Simulation summary

We ran r²SCAN+rVV10 on HgLuRbTe3 in Cmcm and found that its energy of formation is -1.09 eV/atom.
We ran r²SCAN+U+rVV10 on RbCuPuBr6 in C2/c and found that its energy of formation is -1.42 eV/atom.
When In5Ag13 in Pm is calculated with DFT-r2SCAN, the energy of formation is -0.02 eV/atom.
We ran DFT-r2SCAN on ZrHfSc2O in P4/mmm and found that its energy of formation is -1.19 eV/atom.
When NpSr2O4 in Pbam is calculated with r²SCAN+U, the energy of formation is -3.36 eV/atom.
When CaPdAs in P63/mmc is calculated with DFT-r2SCAN, the energy of formation is -1.05 eV/atom.
We ran r²SCAN+rVV10 on KCaZnBr5 in C2/c and found that its energy of formation is -1.73 eV/atom.
We ran DFT-r2SCAN on SrMgAu2Al2 in P-3m1 and found that its energy of formation is -0.64 eV/atom.
When Cu2IrGa in P4/mmm is calculated with DFT-r2SCAN, the energy of formation is -0.21 eV/atom.
We ran DFT-r2SCAN on Co3Si4 in C2/m and found that its energy of formation is -0.21 eV/atom.
We ran DFT-r2SCAN on ZrRb2F6 in Cmcm and found that its energy of formation is -3.68 eV/atom.
When Zn12Ag3Cu in P4/mmm is calculated with DFT-r2SCAN, the energy of formation is -0.01 eV/atom.
We ran DFT-r2SCAN on Sr2Pd5Cu5 in Pmmm and found that its energy of formation is -0.37 eV/atom.
We ran DFT-r2SCAN on Sn2Au3Ag in Cmcm and found that its energy of formation is -0.06 eV/atom.
We ran DFT-r2SCAN on Al7Cu10 in C2/m and found that its energy of formation is -0.23 eV/atom.
When Al2Ca3Ge3 in Cmcm is calculated with DFT-r2SCAN, the energy of formation is -0.57 eV/atom.
When Ag5CuF6 in P-1 is calculated with DFT-r2SCAN, the energy of formation is -1.19 eV/atom.
When In3O3(PO4) in R3m is calculated with DFT-r2SCAN, the energy of formation is -2.00 eV/atom.
We ran DFT-r2SCAN on Rh3Ni2Fe3 in Immm and found that its energy of formation is -0.15 eV/atom.
When RuGe4P4 in P1 is calculated with DFT-r2SCAN, the energy of formation is -0.26 eV/atom.
We ran DFT-r2SCAN on Ga2In5Sc4 in P2/m and found that its energy of formation is -0.52 eV/atom.
When C10H16Br2N2O2S in P-1 is calculated with r²SCAN+rVV10, the energy of formation is -0.23 eV/atom.
We ran DFT-r2SCAN on MgAu4Zn2 in I4/mmm and found that its energy of formation is -0.27 eV/atom.
We ran DFT-r2SCAN on Ru19Ho5P12 in P-62m and found that its energy of formation is -0.95 eV/atom.